Simulation summary

Formula; Symmetry; Method; Result; measured
ZrTiCoGe; No. 26; DFT (r2SCAN); "density 6.904 g/cm³; mean distance to the nearest neighbour 2.532 Å; lattice constant a 3.701 Å; lattice constant b 5.258 Å; lattice constant c 6.690 Å; mean distance from Zr to its 7 nearest neighbours 2.694 Å"; -
Cu2Co2Cl6IBr; No. 1; DFT-PBEsol; "density 3.510 g/cm³; mean distance to the nearest neighbour 2.227 Å; lattice constant a 6.290 Å; lattice constant b 6.444 Å; mean distance from I to its 2 nearest neighbours 2.514 Å; mean distance from Br to its 2 nearest neighbours 2.349 Å"; -
CaNb2Pt2; No. 69; DFT-PBEsol; "density 10.10 g/cm³; mean distance to the nearest neighbour 2.725 Å; mean distance from Pt to its 5 nearest neighbours 2.637 Å"; -
Cd4Zn4Te3S5; No. 8; DFT-PBEsol; "density 5.188 g/cm³; mean distance to the nearest neighbour 2.465 Å; lattice constant a 28.16 Å; lattice constant b 4.135 Å; lattice constant c 7.129 Å; β of the conventional cell 104.7 °"; -
Ga2BP2Sb; No. 22; DFT (r2SCAN); "density 4.733 g/cm³; mean distance to the nearest neighbour 2.278 Å; mean distance from Sb to its 4 nearest neighbours 2.543 Å"; -
Hf3TiNi4Si4; No. 215; DFT-PBEsol; "density 8.461 g/cm³; mean distance to the nearest neighbour 2.438 Å; lattice constant a 5.673 Å; mean distance from Ti to its 4 nearest neighbours 2.401 Å; mean distance from Hf to its 4 nearest neighbours 2.476 Å"; -
Ta4Mo3; No. 191; DFT (r2SCAN); "density 13.77 g/cm³; mean distance to the nearest neighbour 2.690 Å; lattice constant a 5.140 Å; lattice constant c 5.331 Å; mean distance from Mo to its 4 nearest neighbours 2.570 Å"; -
CaRe2O8; C2/m; r2SCAN+D3(BJ); "density 5.176 g/cm³; mean distance to the nearest neighbour 1.777 Å; mean distance from Re to its 4 nearest neighbours 1.726 Å"; CaRe2O8 (phase not stated): density 4.94 g/cm³
Zr2NiPdBi2; Pmm2; r2SCAN+D3(BJ); "density 9.221 g/cm³; mean distance to the nearest neighbour 2.688 Å; mean distance from Ni to its 9 nearest neighbours 2.714 Å; mean distance from Pd to its 9 nearest neighbours 2.729 Å"; -
ZrTiV3Ir; No. 160; DFT (r2SCAN); "density 8.535 g/cm³; mean distance to the nearest neighbour 2.691 Å; mean distance from Zr to its 16 nearest neighbours 3.028 Å; mean distance from Ti to its 16 nearest neighbours 3.027 Å"; -
irarsite (IrAsS); No. 198; hybrid DFT (HSE06); "density 10.28 g/cm³; mean distance to the nearest neighbour 2.328 Å; lattice constant a 5.783 Å; mean distance from As to its 4 nearest neighbours 2.399 Å"; IrAsS (pyrite-type derivative): density 10.23 g/cm³ (298 K, X-ray density)
Cu2SiSe2S; No. 36; hybrid DFT (HSE06); "density 4.821 g/cm³; mean distance to the nearest neighbour 2.249 Å; lattice constant a 11.52 Å; lattice constant b 6.636 Å; lattice constant c 6.222 Å; mean distance from S to its 4 nearest neighbours 2.275 Å"; -
ordered CdSe0.6Te0.4; No. 44; hybrid DFT (HSE06); "density 5.575 g/cm³; mean distance to the nearest neighbour 2.696 Å; lattice constant a 4.463 Å; lattice constant b 22.35 Å; lattice constant c 6.295 Å; mean distance from Se to its 4 nearest neighbours 2.678 Å"; -
Cd2SnGeP3As; No. 1; DFT (r2SCAN); "density 4.918 g/cm³; mean distance to the nearest neighbour 2.432 Å; lattice constant a 5.881 Å; lattice constant b 5.914 Å; lattice constant c 7.022 Å; mean distance from Ge to its 4 nearest neighbours 2.366 Å"; -
Cu12AlSn3; P-6m2; DFT (r2SCAN); "density 8.756 g/cm³; mean distance to the nearest neighbour 2.584 Å; lattice constant a 5.413 Å; lattice constant c 8.564 Å; mean distance from Sn to its 12 nearest neighbours 2.711 Å; mean distance from Al to its 12 nearest neighbours 2.667 Å"; -
Ba3SrSnS5; No. 8; DFT (r2SCAN); "density 4.218 g/cm³; mean distance to the nearest neighbour 2.965 Å; lattice constant a 13.90 Å; lattice constant b 6.246 Å; lattice constant c 9.905 Å; β of the conventional cell 134.5 °"; -